Computed values

Si(111) covered by 1 ML H (one per top Si atom), etch step (*Si)3SiH + MeOH(g) → (*Si)3Si(OCH3) + H2(g) (MeOH replacing H), 1.15 nm² cell | ωB97M-V//r2SCAN+rVV10 with a CCSD(T) cluster correction (remark: r2SCAN+rVV10 missed its lab check on barriers) | ΔE‡ relative to the adsorbed state 1.70 eV | apparent activation barrier relative to the separated reactants 1.49 eV | reverse activation barrier relative to the adsorbed products 2.24 eV | largest cumulative energy rise from any state to a later one on the reaction and desorption pathway 1.70 eV
a-SiO2 (4.1 OH/nm²), reaction O-H* + SiHCl3 → O-SiHCl2* + HCl, 1.45 nm² cell | r2SCAN+rVV10 (remark: this method missed its lab check on barriers; one patch of a glass that a learned potential made; the adsorbed and transition states count from slightly different forms of the surface; the reference surface relaxed to a lower form; the slab has a lower form) | ΔE‡ (from the adsorbed state) 0.78 eV